Relaxed structures from a DFT study of atomic I adsorbed on Ru(0001) precovered with 6.9 Cl per nm²

They can include metastable forms and reference structures, such as a clean host or a free molecule. Learned potentials proposed many of the starting structures, and made any amorphous part.

A slab (Cl7IRu64), relaxed in rev-vdW-DF2 with the first 32 atoms held:
72
Lattice="10.8425 0 0 -5.4212 9.3898 0 0 0 22.5" pbc="T T F"
Ru 0 1.565 6
Ru 2.711 1.565 6
Ru 5.421 1.565 6
Ru 8.132 1.565 6
Ru -1.355 3.912 6
Ru 1.355 3.912 6
Ru 4.066 3.912 6
Ru 6.777 3.912 6
Ru -2.711 6.26 6
Ru 0 6.26 6
Ru 2.711 6.26 6
Ru 5.421 6.26 6
Ru -4.066 8.607 6
Ru -1.355 8.607 6
Ru 1.355 8.607 6
Ru 4.066 8.607 6
Ru 1.355 0.783 8.138
Ru 4.066 0.783 8.138
Ru 6.777 0.783 8.138
Ru 9.487 0.783 8.138
Ru 0 3.13 8.138
Ru 2.711 3.13 8.138
Ru 5.421 3.13 8.138
Ru 8.132 3.13 8.138
Ru -1.355 5.477 8.138
Ru 1.355 5.477 8.138
Ru 4.066 5.477 8.138
Ru 6.777 5.477 8.138
Ru -2.711 7.825 8.138
Ru 0 7.825 8.138
Ru 2.711 7.825 8.138
Ru 5.421 7.825 8.138
Ru -0.001 1.552 10.267
Ru 2.711 1.558 10.274
Ru 5.413 1.564 10.271
Ru 8.151 1.568 10.277
Ru -1.358 3.909 10.263
Ru 1.373 3.912 10.278
Ru 4.066 3.899 10.268
Ru 6.779 3.91 10.271
Ru -2.712 6.252 10.263
Ru 0.003 6.257 10.277
Ru 2.707 6.261 10.262
Ru 5.438 6.271 10.282
Ru -4.075 8.607 10.272
Ru -1.341 8.62 10.283
Ru 1.355 8.598 10.261
Ru 4.063 8.6 10.271
Ru 1.363 0.788 12.311
Ru 6.748 0.762 12.29
Ru 9.504 0.771 12.347
Ru -0.025 3.112 12.293
Ru 5.429 3.135 12.307
Ru -1.358 5.473 12.305
Ru 1.341 5.487 12.342
Ru 4.038 5.455 12.291
Ru 6.791 5.462 12.349
Ru -2.735 7.804 12.293
Ru 0.008 7.801 12.338
Ru 2.709 7.823 12.309
Ru 4.067 0.801 12.392
Ru 2.734 3.129 12.357
Ru 8.127 3.141 12.354
Ru 5.409 7.84 12.376
Cl -1.078 2.386 14.331
Cl 6.608 3.794 14.316
Cl -3.87 7.218 14.331
Cl 5.706 0.413 14.392
Cl 2.412 1.284 14.375
Cl 3.179 4.667 14.373
Cl 3.736 8.343 14.377
I -0.201 6.14 14.616

A slab (Cl7IRu64), relaxed in rev-vdW-DF2 with the first 32 atoms held:
72
Lattice="10.8425 0 0 -5.4212 9.3898 0 0 0 22.5" pbc="T T F"
Ru 0 1.565 6
Ru 2.711 1.565 6
Ru 5.421 1.565 6
Ru 8.132 1.565 6
Ru -1.355 3.912 6
Ru 1.355 3.912 6
Ru 4.066 3.912 6
Ru 6.777 3.912 6
Ru -2.711 6.26 6
Ru 0 6.26 6
Ru 2.711 6.26 6
Ru 5.421 6.26 6
Ru -4.066 8.607 6
Ru -1.355 8.607 6
Ru 1.355 8.607 6
Ru 4.066 8.607 6
Ru 1.355 0.783 8.138
Ru 4.066 0.783 8.138
Ru 6.777 0.783 8.138
Ru 9.487 0.783 8.138
Ru 0 3.13 8.138
Ru 2.711 3.13 8.138
Ru 5.421 3.13 8.138
Ru 8.132 3.13 8.138
Ru -1.355 5.477 8.138
Ru 1.355 5.477 8.138
Ru 4.066 5.477 8.138
Ru 6.777 5.477 8.138
Ru -2.711 7.825 8.138
Ru 0 7.825 8.138
Ru 2.711 7.825 8.138
Ru 5.421 7.825 8.138
Ru 0.008 1.56 10.273
Ru 2.716 1.557 10.261
Ru 5.417 1.575 10.278
Ru 8.146 1.563 10.268
Ru -1.347 3.901 10.268
Ru 1.344 3.914 10.278
Ru 4.08 3.912 10.269
Ru 6.781 3.91 10.276
Ru 5.428 6.247 10.269
Ru -2.722 6.259 10.278
Ru 0.008 6.257 10.262
Ru 2.712 6.259 10.274
Ru -4.056 8.606 10.261
Ru -1.353 8.605 10.278
Ru 1.362 8.601 10.262
Ru 4.059 8.617 10.277
Ru 1.358 0.781 12.308
Ru 4.064 0.761 12.337
Ru 6.806 0.763 12.291
Ru 2.745 3.111 12.289
Ru 8.127 3.133 12.306
Ru -1.324 5.462 12.29
Ru 4.059 5.481 12.305
Ru -2.693 7.837 12.338
Ru 0.004 7.822 12.305
Ru 5.454 7.804 12.288
Ru 9.494 0.797 12.362
Ru -0.009 3.116 12.362
Ru 5.413 3.145 12.381
Ru 1.361 5.49 12.351
Ru 6.759 5.475 12.382
Ru 2.703 7.813 12.351
Cl 7.94 0.216 14.339
Cl -0.277 4.756 14.337
Cl 2.881 6.166 14.312
Cl 0.364 1.356 14.376
Cl 3.812 2.786 14.39
Cl 7.111 3.73 14.361
Cl 6.271 7.053 14.39
I -1.16 8.497 14.613

A slab (Cl7IRu64), relaxed in rev-vdW-DF2 with the first 32 atoms held:
72
Lattice="10.8425 0 0 -5.4212 9.3898 0 0 0 22.5" pbc="T T F"
Ru 0 1.565 6
Ru 2.711 1.565 6
Ru 5.421 1.565 6
Ru 8.132 1.565 6
Ru -1.355 3.912 6
Ru 1.355 3.912 6
Ru 4.066 3.912 6
Ru 6.777 3.912 6
Ru -2.711 6.26 6
Ru 0 6.26 6
Ru 2.711 6.26 6
Ru 5.421 6.26 6
Ru -4.066 8.607 6
Ru -1.355 8.607 6
Ru 1.355 8.607 6
Ru 4.066 8.607 6
Ru 1.355 0.783 8.138
Ru 4.066 0.783 8.138
Ru 6.777 0.783 8.138
Ru 9.487 0.783 8.138
Ru 0 3.13 8.138
Ru 2.711 3.13 8.138
Ru 5.421 3.13 8.138
Ru 8.132 3.13 8.138
Ru -1.355 5.477 8.138
Ru 1.355 5.477 8.138
Ru 4.066 5.477 8.138
Ru 6.777 5.477 8.138
Ru -2.711 7.825 8.138
Ru 0 7.825 8.138
Ru 2.711 7.825 8.138
Ru 5.421 7.825 8.138
Ru -0.004 1.573 10.271
Ru 2.716 1.57 10.263
Ru 5.422 1.569 10.264
Ru 8.142 1.573 10.267
Ru -1.351 3.918 10.271
Ru 1.354 3.892 10.281
Ru 4.069 3.911 10.271
Ru 6.783 3.894 10.279
Ru -2.702 6.265 10.261
Ru -0.002 6.263 10.263
Ru 2.723 6.267 10.268
Ru 5.417 6.267 10.271
Ru -4.069 8.589 10.282
Ru -1.351 8.606 10.278
Ru 1.364 8.591 10.28
Ru 4.072 8.61 10.274
Ru 1.36 0.814 12.293
Ru 4.067 0.787 12.305
Ru 6.778 0.813 12.293
Ru 9.486 0.773 12.31
Ru 2.731 3.126 12.347
Ru -1.355 5.48 12.309
Ru 1.36 5.511 12.29
Ru 4.066 5.468 12.307
Ru 6.779 5.512 12.291
Ru -2.686 7.83 12.337
Ru -0.015 7.83 12.346
Ru -0.017 3.129 12.374
Ru 5.409 3.127 12.357
Ru 8.152 3.123 12.35
Ru 2.726 7.808 12.36
Ru 5.407 7.812 12.388
Cl 1.279 2.082 14.334
Cl 6.859 2.086 14.331
Cl 4.066 4.119 14.317
Cl -1.323 4.32 14.374
Cl 6.546 6.59 14.392
Cl 1.577 6.65 14.371
Cl 4.119 8.992 14.37
I -1.371 8.851 14.619

A slab (Cl7IRu64), relaxed in rev-vdW-DF2 with the first 32 atoms held:
72
Lattice="10.8425 0 0 -5.4212 9.3898 0 0 0 22.5" pbc="T T F"
Ru 0 1.565 6
Ru 2.711 1.565 6
Ru 5.421 1.565 6
Ru 8.132 1.565 6
Ru -1.355 3.912 6
Ru 1.355 3.912 6
Ru 4.066 3.912 6
Ru 6.777 3.912 6
Ru -2.711 6.26 6
Ru 0 6.26 6
Ru 2.711 6.26 6
Ru 5.421 6.26 6
Ru -4.066 8.607 6
Ru -1.355 8.607 6
Ru 1.355 8.607 6
Ru 4.066 8.607 6
Ru 1.355 0.783 8.138
Ru 4.066 0.783 8.138
Ru 6.777 0.783 8.138
Ru 9.487 0.783 8.138
Ru 0 3.13 8.138
Ru 2.711 3.13 8.138
Ru 5.421 3.13 8.138
Ru 8.132 3.13 8.138
Ru -1.355 5.477 8.138
Ru 1.355 5.477 8.138
Ru 4.066 5.477 8.138
Ru 6.777 5.477 8.138
Ru -2.711 7.825 8.138
Ru 0 7.825 8.138
Ru 2.711 7.825 8.138
Ru 5.421 7.825 8.138
Ru 0.008 1.56 10.273
Ru 2.716 1.557 10.261
Ru 5.417 1.575 10.278
Ru 8.146 1.563 10.268
Ru -1.346 3.901 10.269
Ru 1.344 3.914 10.278
Ru 4.08 3.912 10.269
Ru 6.782 3.91 10.276
Ru 5.429 6.247 10.269
Ru -2.722 6.259 10.279
Ru 0.009 6.257 10.262
Ru 2.712 6.259 10.274
Ru -4.056 8.606 10.261
Ru -1.352 8.605 10.278
Ru 1.362 8.601 10.262
Ru 4.059 8.617 10.277
Ru 1.359 0.781 12.308
Ru 4.065 0.76 12.336
Ru 6.806 0.763 12.291
Ru 2.745 3.111 12.289
Ru 8.127 3.132 12.306
Ru -1.323 5.462 12.291
Ru 4.059 5.481 12.305
Ru -2.693 7.837 12.339
Ru 0.005 7.822 12.305
Ru 2.703 7.813 12.35
Ru 5.454 7.805 12.288
Ru 9.494 0.797 12.363
Ru -0.008 3.115 12.363
Ru 5.414 3.146 12.38
Ru 1.361 5.489 12.352
Ru 6.76 5.474 12.382
Cl 7.941 0.222 14.34
Cl -0.271 4.76 14.337
Cl 2.885 6.172 14.312
Cl 0.366 1.36 14.376
Cl 3.816 2.795 14.39
Cl 7.116 3.732 14.362
Cl 6.279 7.056 14.388
I -1.156 8.503 14.614
